Computed values

| crystal | case | method | remark | Hf 4f7/2 binding energy shift relative to the substrate peak [eV] |
|---|---|---|---|---|
| hydroxylated monoclinic HfO2(-111), with 2.3 terminal OH and 2.3 bridging OH per nm² | surface Hf atom (bonded to 6 O, and to O of the adsorbate; 1.8 Å below the adsorbate-free surface's top heavy atom; one of 2 alike) beside reacted BuPO3H2 (split into C4H10O3P (on Hf) and H (on O)), coverage 0.76 per nm² | PBEsol ΔSCF on r2SCAN+rVV10 geometries | its lab check passed, but had no case like this; other products may be lower; less sure for a transition metal in a compound | 0.11 |